Simulation summary

LuNbO4 (lutetium niobate) (#216)
functional: BEEF-vdW
mean electron effective mass: 0.76 electron masses

Mg4 Pb1 Se2 Te3 (#12)
functional: SOGGA
remark: doubtful
mean electron effective mass: 0.37 electron masses

F5 In4 Li1 (#87)
functional: r2SCAN
mean electron effective mass: 0.27 electron masses

Ba2 Cd1 F6 (#164)
functional: r2SCAN
mean electron effective mass: 0.56 electron masses

C3 Ca1 Cd2 N6 (#12)
functional: AM05
mean electron effective mass: 0.88 electron masses

ordered Ba2MgSb1.5As0.5 (#8)
functional: LAK
mean electron effective mass: 0.40 electron masses

ordered Ge0.3Si0.7 (#160)
functional: r2SCAN-L
mean electron effective mass: 0.27 electron masses

Ga2 Mg1 S1 Se2 Te1 (#1)
functional: PBEsol+D3(BJ)
mean electron effective mass: 0.18 electron masses

Ca1 O4 Os1 (#88)
functional: MS-PBEl
mean electron effective mass: 2.03 electron masses

AlIn2AuO6 (P-1)
functional: PBEsol
mean electron effective mass: 0.26 electron masses

H5 I2 N1 (#44)
functional: rVV10
mean electron effective mass: 0.31 electron masses

B1 Cs3 S3 (#176)
functional: PBEsol
mean electron effective mass: 0.63 electron masses

Ba1 Hf1 N2 (#122)
functional: SOGGA
mean electron effective mass: 0.34 electron masses

H4 Rb2 Zn1 (#139)
functional: r2SCAN
mean electron effective mass: 0.36 electron masses

F2 Se1 Sr2 (#139)
functional: r2SCAN+SOC
mean electron effective mass: 0.62 electron masses

As1 Ca2 Mg1 Sb1 (#36)
functional: r2SCAN
mean electron effective mass: 0.34 electron masses

In2 Mg1 Se2 Te2 (#5)
functional: PBEsol
mean electron effective mass: 0.13 electron masses

LaPtI (P-3m1)
functional: rVV10
mean electron effective mass: 1.13 electron masses

Cl2 Pb3 S2 (#12)
functional: PBEsol
mean electron effective mass: 0.29 electron masses

BiGaWO6 (P312)
functional: PBEsol
mean electron effective mass: 0.68 electron masses

S7 Ta1 Y3 (#63)
functional: r2SCAN+D3(BJ)
remark: doubtful
mean electron effective mass: 0.43 electron masses

Ba1 Sb2 Te4 (#166)
functional: SCAN
mean electron effective mass: 0.14 electron masses

ordered Cs0.2K0.8Cl (#71)
functional: PBEsol
mean electron effective mass: 0.43 electron masses

AlScO3 (P21/m)
functional: r2SCAN+rVV10
mean electron effective mass: 2.77 electron masses